Formula & Case & Functional & Remark & E − [0.875 E(rs-MgO) + 0.125 E(wz-BeO)] [meV per formula unit] \\
\hline
(001)-stacked superlattice of MgO and BeO, both in the sodium chloride structure & alternating 7 and 1 cation planes, zero stress & HSE06 on r2SCAN+rVV10 geometries & not checked against measurements & 148.3 \\